Formula, Symmetry, Functional, Net moment [μB/atom]
NaRu2P2, I4/mmm, r2SCAN+rVV10, 0.00
β-tungsten monoboride, "Cmcm, no. 63", r²SCAN, 0.00
EuBeO2, Cmce, GGA-PBE, 1.75
Ca2 Nb1 O6 Y1, "P21/c, no. 14", GGA-PBE, 0.00